Task: estimate the r2SCAN+rVV10 result for HfSeS [P3m1].
Answer: Hf–S nearest-neighbor distance 2.54 angstrom and Hf–Se nearest-neighbor distance 2.67 angstrom

Q: What does r2SCAN+U give for SrLaCrO4 [I4mm, No. 107]?
A: The Cr–O nearest-neighbor distance is 1.94 angstrom, the La–O nearest-neighbor distance is 2.36 angstrom and the Sr–O nearest-neighbor distance is 2.43 angstrom.

Q: What does r2SCAN meta-GGA give for sodium sulfate-V?
A: The S–O nearest-neighbor distance is 1.48 angstrom and the Na–O nearest-neighbor distance is 2.32 angstrom.

Task: estimate the r2SCAN meta-GGA result for MgSn2O5 [Cmcm, No. 63].
Answer: Mg–O nearest-neighbor distance 1.97 angstrom and Sn–O nearest-neighbor distance 1.99 angstrom

Task: estimate the r2SCAN meta-GGA result for CaAl9ZrO15(BO3) [P63/m, No. 176].
Answer: B–O nearest-neighbor distance 1.37 angstrom, Al–O nearest-neighbor distance 1.82 angstrom, Zr–O nearest-neighbor distance 2.13 angstrom and Ca–O nearest-neighbor distance 2.40 angstrom

Q: What does r2SCAN+rVV10 give for tin diselenide [I-42d, No. 122]?
A: The Sn–Se nearest-neighbor distance is 2.55 angstrom.

Q: What does r2SCAN meta-GGA give for ordered W0.5Mo0.5 [Fd-3m, No. 227]?
A: The W–Mo nearest-neighbor distance is 2.74 angstrom and the dNN(W–W) is 2.74 angstrom.

Task: estimate the r2SCAN meta-GGA result for Sr6YGa(BO3)6 [R-3, No. 148].
Answer: B–O nearest-neighbor distance 1.36 angstrom, Ga–O nearest-neighbor distance 1.99 angstrom, Y–O nearest-neighbor distance 2.27 angstrom and Sr–O nearest-neighbor distance 2.53 angstrom

Task: estimate the r2SCAN+U result for ZnFeSn2O6 [P1].
Answer: Zn–O nearest-neighbor distance 2.01 angstrom, Fe–O nearest-neighbor distance 2.02 angstrom and Sn–O nearest-neighbor distance 2.02 angstrom

Q: What does r2SCAN meta-GGA give for CdSiAsP [Cc, No. 9]?
A: The Si–P nearest-neighbor distance is 2.26 angstrom, the Si–As nearest-neighbor distance is 2.36 angstrom and the Cd–P nearest-neighbor distance is 2.56 angstrom.

Task: estimate the r2SCAN meta-GGA result for SrCuP [P63/mmc, No. 194].
Answer: Cu–P nearest-neighbor distance 2.37 angstrom and Sr–P nearest-neighbor distance 3.18 angstrom

Q: What does r2SCAN meta-GGA give for YNbN2 [P63/mmc]?
A: The Nb–N nearest-neighbor distance is 2.26 angstrom and the Y–N nearest-neighbor distance is 2.35 angstrom.

Q: What does r2SCAN meta-GGA give for Cd2Ru2O7 [Fd-3m, No. 227]?
A: The Ru–O nearest-neighbor distance is 1.93 angstrom and the Cd–O nearest-neighbor distance is 2.19 angstrom.

Q: What does r2SCAN meta-GGA give for Ba2InAlO5 [P63/mmc]?
A: The Al–O nearest-neighbor distance is 1.72 angstrom, the In–O nearest-neighbor distance is 2.14 angstrom and the Ba–O nearest-neighbor distance is 2.69 angstrom.

Task: estimate the r2SCAN meta-GGA result for layered perovskite distrontium ruthenate.
Answer: Ru–O nearest-neighbor distance 1.95 angstrom and Sr–O nearest-neighbor distance 2.44 angstrom

Q: What does r2SCAN meta-GGA give for euclase (BeAlSiO4(OH))?
A: The H–O nearest-neighbor distance is 0.97 angstrom, the Be–O nearest-neighbor distance is 1.61 angstrom, the Si–O nearest-neighbor distance is 1.63 angstrom and the Al–O nearest-neighbor distance is 1.85 angstrom.

Q: What does r2SCAN+rVV10 give for Sr3TaAs3O [Pnma]?
A: The Ta–O nearest-neighbor distance is 1.87 angstrom, the Ta–As nearest-neighbor distance is 2.44 angstrom and the Sr–O nearest-neighbor distance is 2.51 angstrom.

Q: What does r2SCAN meta-GGA give for HfSnO4 [I41md, No. 109]?
A: The Hf–O nearest-neighbor distance is 2.07 angstrom and the Sn–O nearest-neighbor distance is 2.07 angstrom.

Task: estimate the r2SCAN meta-GGA result for Pt2Te [P63/mmc, No. 194].
Answer: Pt–Te nearest-neighbor distance 2.69 angstrom

Q: What does r2SCAN meta-GGA give for AgCd2GaO4 [I-42m, No. 121]?
A: The Ga–O nearest-neighbor distance is 1.85 angstrom, the Cd–O nearest-neighbor distance is 2.19 angstrom and the Ag–O nearest-neighbor distance is 2.38 angstrom.

Task: estimate the r2SCAN+rVV10 result for PbICl [Pnma].
Answer: Pb–Cl nearest-neighbor distance 2.90 angstrom and Pb–I nearest-neighbor distance 3.36 angstrom

Task: estimate the r2SCAN+U result for CuMn2F9 [P-3m1, No. 164].
Answer: Mn–F nearest-neighbor distance 1.84 angstrom and Cu–F nearest-neighbor distance 1.94 angstrom

Q: What does r2SCAN meta-GGA give for Sr3(BO3)As [P63/mmc, No. 194]?
A: The B–O nearest-neighbor distance is 1.38 angstrom, the Sr–O nearest-neighbor distance is 2.53 angstrom and the Sr–As nearest-neighbor distance is 3.25 angstrom.

Task: estimate the r2SCAN meta-GGA result for CaSiF6 [Fm-3m].
Answer: Si–F nearest-neighbor distance 1.69 angstrom and Ca–F nearest-neighbor distance 2.24 angstrom